{"formula": "MgGaIO6", "sg": "P42nm", "xc": "r2SCAN+rVV10", "formation energy per atom [eV per atom]": -1.51}
{"formula": "Mg2InN", "sg": "Cmcm", "xc": "r²SCAN", "calculated density [g/cm3]": 4.39, "signed distance to the hull of all other phases (positive above) [meV per atom]": 61, "E_coh [eV per atom]": 3.21, "total DOS at the Fermi energy [per eV per atom]": 0.11}
{"formula": "Mn3SnGe2 (0001)", "sg": "P6/mmm", "xc": "RPBE", "RPBE ΔE_ads(*H) [eV]": -0.68, "RPBE ΔE_ads(*Cl) [eV]": -1.07, "hydrogen adsorption energy minus chlorine adsorption energy calculated with the RPBE functional [eV]": 0.40}
{"formula": "GaSbTe", "sg": "Pnma", "xc": "r²SCAN", "formation energy per atom [eV per atom]": -0.28}